formula, space group, case, method, remark, ε(0), lab value
Na2TlInF6, "R3, No. 146", -, DFT-r2SCAN, -, 7.8, -
BeMgSn2P4, "I-42m, No. 121", -, DFT-PBEsol, doubtful, 13.5, -
Mg3CdO4, "Pmmm, No. 47", "+1.5% uniaxial strain along [100], other dimensions held", DFT-PBEsol, -, 18.4, -
KCuO, Cmcm, -, r2SCAN+D3(BJ)-ATM, -, 9.2, -
Ba5SrS2Se4, "C2/m, No. 12", -, DFT-r2SCAN, -, 13.0, -
MgZn4S4Se, R3m, +1% biaxial strain in the (0001) plane, DFT-PBEsol, -, 9.0, -
CsNaPH, "P3m1, No. 156", -, SG4, -, 10.7, -
normal spinel MgAl2O4, -, +1.2% uniaxial strain along [111], r2SCAN+D3(BJ), -, 7.9, "unstrained MgAl2O4 (spinel, Fd-3m): static permittivity 8.3 (ceramic, at 1 MHz)"
LuNbO4, "C2/m, No. 12", -, DFT-PBEsol, -, 38.5, "LuNbO4 (C2/c): static permittivity 17.4 (ceramic, microwave frequency (GHz))"
Cd3Mg2SeTe4, "I-4m2, No. 119", at 1 GPa, DFT-r2SCAN, -, 9.0, -
KLuPo2, "P63/mmc, No. 194", -, DFT-r2SCAN, -, 13.2, -
gittinsite (CaZrSi2O7), -, -, DFT-PBEsol, -, 11.7, -